First-principles data

cubic Y<sub>2</sub>O<sub>3</sub> (Ia-3, #206), complex formed by a substitutional calcium impurity at the yttrium site and an oxygen-site vacancy, charge 0, spin 1/2, on the Y site with 6 O at a mean 2.28 Å, about C1 symmetry, nucleus: Y with 5 O at 2.20 to 2.31 Å, 4.24 Å from the atom with the most spin by DD-PBE0 on HSE06 geometries (remark: the isotropic part lacks core polarization) → isotropic ⁸⁹Y hyperfine coupling a -70.0 MHz, axial ⁸⁹Y hyperfine coupling b (A∥ = a + 2b) -4.77 MHz